compound	functional	remark	result
interstitial H in a non-crystalline In-Ga-Zn mixed oxide (In:Ga:Zn = 3:2:1 by moles of metal)	HSE06	a learned potential made the glass; not checked against measurements; in r2SCAN it would probably ionise first at some sites	standard deviation over sites of the lowest single-hop barrier (charge -1, H moves among the metals) 0.39 eV
V_O+2H complex in a-InZnO (In:Zn = 1:3)	DD-PBE0	a learned potential made the glass; not checked against measurements	standard deviation over sites of the lowest single-hop barrier (charge 0, H moves among the metals) 0.27 eV